Computed values

crystal & symmetry & system & theory & remark & result \\
\hline
3C-SiC & No. 216 & substitutional Nb on the Si site, charge +1, no free-carrier scattering, 1e20 defects/cm³ & r2SCAN + T-matrix and Boltzmann transport & this method missed its lab check on dopants that give free carriers & average mass-only phonon-defect scattering rate at 2 THz 0.42 ns⁻¹; average mass-only phonon-defect scattering rate at 3 THz 3.0 ns⁻¹; average mass-only phonon-defect scattering rate at 4 THz 16 ns⁻¹; average mass-only phonon-defect scattering rate at 6 THz 300 ns⁻¹; average mass-only phonon-defect scattering rate at 8 THz 100 ns⁻¹; average mass-only phonon-defect scattering rate at 12 THz 55 ns⁻¹ \\
zinc-blende GeSi & - & substitutional Sb on the Ge site, ordered model, charge +1, no free-carrier scattering, 1e20 defects/cm³ & r2SCAN + T-matrix and Boltzmann transport & this method missed its lab check on dopants that give free carriers; the real, disordered material conducts heat much less well & average mass-only phonon-defect scattering rate at 0.5 THz 0.0046 ns⁻¹; average mass-only phonon-defect scattering rate at 1 THz 0.085 ns⁻¹; average mass-only phonon-defect scattering rate at 1.5 THz 0.60 ns⁻¹; average mass-only phonon-defect scattering rate at 2 THz 3.7 ns⁻¹; average mass-only phonon-defect scattering rate at 3 THz 35 ns⁻¹; average mass-only phonon-defect scattering rate at 4 THz 19 ns⁻¹ \\
wurtzite AlN & No. 186 & substitutional P on the N site, neutral, 1e20 defects/cm³ & r2SCAN + T-matrix and Boltzmann transport & this method missed its lab check & average mass-only phonon-defect scattering rate at 2 THz 0.046 ns⁻¹; average mass-only phonon-defect scattering rate at 3 THz 0.25 ns⁻¹; average mass-only phonon-defect scattering rate at 4 THz 0.88 ns⁻¹; average mass-only phonon-defect scattering rate at 6 THz 6.9 ns⁻¹; average mass-only phonon-defect scattering rate at 8 THz 21 ns⁻¹; average mass-only phonon-defect scattering rate at 12 THz 13 ns⁻¹ \\
ZnInGaO4 & No. 160 & substitutional Mg on the In site, ordered model, charge +1, no free-carrier scattering, 1e20 defects/cm³ & HSE06 (partly with r2SCAN force constants) + T-matrix and Boltzmann transport & the same calculation in r2SCAN missed its lab check on dopants that give free carriers; the real, disordered material conducts heat much less well & average mass-only phonon-defect scattering rate at 0.5 THz 0.0087 ns⁻¹; average mass-only phonon-defect scattering rate at 1 THz 0.13 ns⁻¹; average mass-only phonon-defect scattering rate at 1.5 THz 0.64 ns⁻¹; average mass-only phonon-defect scattering rate at 2 THz 1.5 ns⁻¹; average mass-only phonon-defect scattering rate at 3 THz 12 ns⁻¹; average mass-only phonon-defect scattering rate at 4 THz 27 ns⁻¹ \\
C & Fd-3m & Pt on C's site, charge +2, no free-carrier scattering, 1e20 defects/cm³ & r2SCAN + T-matrix and Boltzmann transport & this method missed its lab check on dopants that give free carriers & average mass-only phonon-defect scattering rate at 4 THz 33 ns⁻¹; average mass-only phonon-defect scattering rate at 6 THz 1600 ns⁻¹; average mass-only phonon-defect scattering rate at 8 THz 210 ns⁻¹; average mass-only phonon-defect scattering rate at 12 THz 73 ns⁻¹; average mass-only phonon-defect scattering rate at 16 THz 53 ns⁻¹; average mass-only phonon-defect scattering rate at 24 THz 76 ns⁻¹ \\
α-Ga2O3 & - & substitutional Hf on the Ga site, charge +1, no free-carrier scattering, 1e20 defects/cm³ & r2SCAN + T-matrix and Boltzmann transport & this method missed its lab check on dopants that give free carriers & average mass-only phonon-defect scattering rate at 1.5 THz 0.83 ns⁻¹; average mass-only phonon-defect scattering rate at 2 THz 3.9 ns⁻¹; average mass-only phonon-defect scattering rate at 3 THz 85 ns⁻¹; average mass-only phonon-defect scattering rate at 4 THz 64 ns⁻¹; average mass-only phonon-defect scattering rate at 6 THz 42 ns⁻¹; average mass-only phonon-defect scattering rate at 8 THz 40 ns⁻¹ \\
zinc-blende InP & No. 216 & substitutional vanadium on the In site, neutral, 2 unpaired electrons, 1e20 defects/cm³ & HSE06 (partly with r2SCAN force constants) + T-matrix and Boltzmann transport & the same calculation in r2SCAN missed its lab check; leaves out scattering by the defect's spin or reorientation & average mass-only phonon-defect scattering rate at 0.5 THz 0.014 ns⁻¹; average mass-only phonon-defect scattering rate at 1 THz 0.26 ns⁻¹; average mass-only phonon-defect scattering rate at 1.5 THz 1.8 ns⁻¹; average mass-only phonon-defect scattering rate at 2 THz 10 ns⁻¹; average mass-only phonon-defect scattering rate at 3 THz 58 ns⁻¹ \\
α-Al2O3 & - & substitutional N on the O site, charge -1, no free-carrier scattering, 1e20 defects/cm³ & r2SCAN + T-matrix and Boltzmann transport & this method missed its lab check on dopants that give free carriers & average mass-only phonon-defect scattering rate at 2 THz 0.00037 ns⁻¹; average mass-only phonon-defect scattering rate at 3 THz 0.0018 ns⁻¹; average mass-only phonon-defect scattering rate at 4 THz 0.0058 ns⁻¹; average mass-only phonon-defect scattering rate at 6 THz 0.030 ns⁻¹; average mass-only phonon-defect scattering rate at 8 THz 0.075 ns⁻¹; average mass-only phonon-defect scattering rate at 12 THz 2.1 ns⁻¹ \\
rock-salt MgO & - & substitutional As on the O site, neutral, 1 unpaired electron, 1e20 defects/cm³ & HSE06 (partly with r2SCAN force constants) + T-matrix and Boltzmann transport & the same calculation in r2SCAN missed its lab check; leaves out scattering by the defect's spin or reorientation & average mass-only phonon-defect scattering rate at 2 THz 0.63 ns⁻¹; average mass-only phonon-defect scattering rate at 3 THz 4.4 ns⁻¹; average mass-only phonon-defect scattering rate at 4 THz 24 ns⁻¹; average mass-only phonon-defect scattering rate at 6 THz 180 ns⁻¹; average mass-only phonon-defect scattering rate at 8 THz 32 ns⁻¹; average mass-only phonon-defect scattering rate at 12 THz 19 ns⁻¹ \\
c-Si & - & substitutional C atom, neutral, 1e20 defects/cm³ & r2SCAN + T-matrix and Boltzmann transport & this method missed its lab check & average mass-only phonon-defect scattering rate at 1 THz 0.0084 ns⁻¹; average mass-only phonon-defect scattering rate at 1.5 THz 0.044 ns⁻¹; average mass-only phonon-defect scattering rate at 2 THz 0.14 ns⁻¹; average mass-only phonon-defect scattering rate at 3 THz 0.95 ns⁻¹; average mass-only phonon-defect scattering rate at 4 THz 5.6 ns⁻¹; average mass-only phonon-defect scattering rate at 6 THz 22 ns⁻¹ \\
BN & No. 216 & substitutional O on the N site, charge +1, no free-carrier scattering, 1e20 defects/cm³ & r2SCAN + T-matrix and Boltzmann transport & this method missed its lab check on dopants that give free carriers & average mass-only phonon-defect scattering rate at 3 THz 0.00056 ns⁻¹; average mass-only phonon-defect scattering rate at 4 THz 0.0018 ns⁻¹; average mass-only phonon-defect scattering rate at 6 THz 0.0099 ns⁻¹; average mass-only phonon-defect scattering rate at 8 THz 0.034 ns⁻¹; average mass-only phonon-defect scattering rate at 12 THz 0.24 ns⁻¹; average mass-only phonon-defect scattering rate at 16 THz 1.2 ns⁻¹ \\
bixbyite In2O3 & No. 206 & substitutional vanadium on the In site, C2-symmetric In site, charge +2, no free-carrier scattering, 1e20 defects/cm³ & r2SCAN + T-matrix and Boltzmann transport & this method missed its lab check on dopants that give free carriers & average mass-only phonon-defect scattering rate at 0.5 THz 0.0048 ns⁻¹; average mass-only phonon-defect scattering rate at 1 THz 0.073 ns⁻¹; average mass-only phonon-defect scattering rate at 1.5 THz 0.36 ns⁻¹; average mass-only phonon-defect scattering rate at 2 THz 1.1 ns⁻¹; average mass-only phonon-defect scattering rate at 3 THz 6.0 ns⁻¹; average mass-only phonon-defect scattering rate at 4 THz 24 ns⁻¹ \\